First-principles data

At the DFT-PBE level, monoclinic NiZnGa4 (C2/m) (-2.25% biaxial strain in the (001) plane) shows a density of states within about 0.2 eV of the Fermi level of 0.320 states/eV per atom. According to DFT-PBE, hexagonal ordered W0.5Mo0.5N (P-6m2) (+1% biaxial strain in the (0001) plane) (remark: without LO-TO splitting) has a highest zone-center phonon frequency of 494 cm⁻¹. At the DFT-PBE level, ScLaSi2O7 (C2) shows a mean electron effective mass of 2.13 electron masses. At the PET-MAD-S 1.6 (machine-learned potential) level, trigonal GaAl2Bi3 (P3m1) shows a bulk modulus of 44 GPa. According to DFT (LDA), tetragonal K2MnCoF6 (P4/mmm) (remark: not the ground state; doubtful: it includes the strain energy of another functional's geometry) has a formation energy of -2.59 eV per atom. At the DFT-PBE level, marcasite-type CoAs2 (+2% uniaxial strain along [100]) shows a longest distance from Co to its first shell of neighbours of 2.383 Å and a mean transverse strain of -0.720 %. According to DFT-PBE, monoclinic BiGaO3 (C2/m) has a calculated smallest direct gap of 1.962 eV. According to DFT (LDA), cubic Cu6AsPO8 (P23) (remark: doubtful) has a density of states within about 0.4 eV of the Fermi level of 0.189 states/eV per atom. According to DFT-PBE, tetragonal Cs2AgSbI6 (P4/mmm) (at 2 GPa) has a calculated band gap of 0.00 eV. At the DFT-r2SCAN level, monoclinic ordered Hf0.5Zr0.5N (C2/m) shows a density of states within about 0.2 eV of the Fermi level of 0.241 states/eV per atom. At the HSE06@PBE level, cubic ordered LiBr0.75Cl0.25 (Pm-3m) (+1.12% shear strain between [001] and [110]) shows a calculated smallest direct gap of 6.289 eV. According to PET-OMat-S (machine-learned potential), monoclinic Sc2GaAlO6 (Cm) (at 7.5 GPa) has a volume of 10.8 Å³ per atom. According to DFT-r2SCAN, monoclinic TaNb2N3 (C2/m) (at 5 GPa) has a volume of 10.6 Å³ per atom. According to DFT-r2SCAN, NiZnSn2 (P-3m1) has a bulk modulus of 85 GPa. According to DFT (LDA), SnGe9 (R3m) has a formation energy of 0.03 eV per atom. According to MACE-MPA-0+D3(BJ) (machine-learned potential), HfTi3O8 (C2/m) (+1.5% biaxial strain in the (100) plane) has an energy relative to the unstrained cell of 4.598 meV/atom and a mean in-plane stress, positive in tension of 4.523 GPa.